Computed values

monoclinic HfO2 (P21/c), interstitial H next to interstitial O, net spin 0 μB at charge +1 and 1 μB at charge 0, in a metastable form at charge 0
functional: DD-r²SCAN
remark: a lower electronic state was found; one charge is never the lowest (negative U); the host also self-traps holes; from an extrapolated curve; such barriers missed their lab check, and real ones can be far lower
Eb (Marcus), hole capture, q = 0: 0.02 eV

TiN (Fm-3m), cleavage along a (100) plane doped with Ir at Ti sites, Ir at 2.79 atoms per nm² = 1 per 4 primitive cells of the plane, no net charge, fracture between atomic planes spaced 2.12 Å, Ti+N-terminated on both sides
functional: RPBE on rescaled r²SCAN geometries
remark: not checked against measurements; may be of another magnetic state
rigid ΔW_sep per Ir atom (doped minus pure crystal): -1.34 eV
peak cohesive stress in unrelaxed cleavage, approximated by the stress at r2SCAN's peak-stress opening: 23.6 GPa
relative change in maximum cleavage stress with respect to the pristine crystal, estimated at the separation where the r²SCAN traction peaks: -12.5 %

4H-SiC (P63mc), Sc on Si's site next to interstitial O, 4H polytype, charge 0, spin 1/2, on the quasi-cubic site of Si, about Cs symmetry, nucleus: Sc with 1 O at 2.03 Å and 5 C at 2.08 to 2.77 Å, part of the defect, 2.42 Å from the atom with the most spin
functional: PBEsol on HSE06 geometries
remark: not checked against measurements
nuclear quadrupole coupling constant of ⁴⁵Sc: -39.5 MHz

CoSi₂ (Fm-3m), F randomly substituted for Co, c = 12.1/100 per lattice site, or 36% relative to Co sites only
functional: DFT (PBEsol)
remark: the lattice partly rebuilt itself on relaxing; a cell changed shape, which a film might not allow
root mean square deviation (RMSD) of atomic positions from the lattice sites: 0.57 angstrom
largest principal lattice strain in any cell vs. the perfect crystal at the same volume (±2 points): 3.4 %